Computed values

PBEsol gives YLuH6O6 in P-6 a me* of 0.51 m0.
PBE predicts that CdZnSnO4 (cadmium zinc tin oxide) in Pmma (+1.6% biaxial strain in the (001) plane, other dimensions held) has a me* of 0.13 m0.
mBJ predicts that Sc3Al2GaN6 (scandium aluminum gallium nitride) in Pmm2 (on the lattice of Sc3Al2InN6) has a me* of 0.52 m0.
PBEsol gives cubic cesium lead tribromide (+1.6% uniaxial strain along [111], other dimensions held) (remark: doubtful: the result may have an error that comes from the set-up or the analysis) a me* of 0.20 m0.
PBEsol predicts that alpha-cristobalite silicon dioxide (+2.4% uniaxial strain along [100], other dimensions held) has a me* of 0.55 m0. Experimentally, SiO2 (amorphous) has an electron mass of 0.5 m_e (film, tunnelling effective mass, thermally grown thin oxide, Fowler-Nordheim tunnelling).
GLLB-SC predicts that GaAlN2 (gallium aluminum nitride) in P3m1 has a me* of 0.28 m0.
PBEsol+D3(BJ) predicts that Sr3AsSb in Pm-3m (remark: doubtful: the gap is so narrow that the bands may be inverted) has a me* of 0.03 m0.
r2SCAN gives YSc2InN4 (yttrium scandium indium nitride) in R3m a me* of 0.43 m0.
LDA predicts that a nanosheet of ZrSSe (remark: doubtful) has a me* of 0.39 m0.
BLYP gives Zr3Ge3N8 in R3 a me* of 0.36 m0.
PBE gives Ag5Cl3I2 in Immm (+3% biaxial strain in the (001) plane) a me* of 0.21 m0.
LDA gives BaCd2P2 (barium cadmium phosphide) in P-3m1 (-0.8% biaxial strain in the (0001) plane) (remark: doubtful) a me* of 0.14 m0.